According to PBE0-D3(BJ)/SMD//B3LYP-D4, the aqueous cleavage of the Si-C bond of Si(OH)3-CH2Si(OH)3 (a cluster model of SiC or SiCO) by water (3 further explicit waters, in pure water, associative path) (remark: this method missed its lab check; in ωB97M-V/SMD it lies below a neighboring minimum, so is no barrier from that side) has a Gibbs free energy of the first transition state (Si-O bond formation and 2 H transfers) relative to the separated reactants at 25 °C of 86.1 kJ mol⁻¹.